Calculated properties

formula & symmetry & system & theory & VBM depth below vacuum [eV] \\
\hline
Pb2Sn2S3Se(110) surface & P4mm, #99 & 11.7 Å thick & HISS+SOC & 4.95 \\